formula & space group & system & method & remark & result \\
\hline
(110)-oriented In5 Ni1 Pd4 surface & P4/mmm & t_film = 9.1 Å & DFT (r2SCAN) & - & E_surf 0.89 J/m² \\
ZrSnSe2S2 & P-4 & - & PBE0@PBE & - & calculated widest band gap in the vicinity of the Fermi level 2.742 eV; calculated electronic gap between occupied and empty levels 2.742 eV \\
Cd6Hg2PS7 & Cmm2 & middle pair & LC-ωPBE & doubtful & total spin magnetic moment of the cell 2 Bohr magnetons \\
Mg3Sc4Hf & P4/mmm & (110) surface, 9.1 Å film & DFT (PBEsol) & - & E_surf 1.23 J/m² \\